PBEsol (partly with r2SCAN force constants) + T-matrix and Boltzmann transport run on elemental silicon-I, interstitial Ru, neutral, 2 unpaired electrons, 1e20 defects/cm³, 300 K, relaxation-time approximation (remark: the same calculation in r2SCAN missed its lab check; leaves out scattering by the defect's spin or reorientation; from a small supercell, whose images affect the defect strongly) finished: phonon frequency (below which 50% of the heat is carried) = 1.3 THz, phonon mean free path (below which 50% of the heat is carried) = 1200 nm
HSE06 (partly with r2SCAN force constants) + T-matrix and Boltzmann transport run on α-aluminum(III) oxide, substitutional As impurity at the O site, neutral, 1 unpaired electron, 1e20 defects/cm³, 300 K, relaxation-time approximation (remark: the same calculation in r2SCAN missed its lab check; leaves out scattering by the defect's spin or reorientation) finished: phonon frequency (below which 50% of the heat is carried) = 4.1 THz, phonon mean free path (below which 50% of the heat is carried) = 37 nm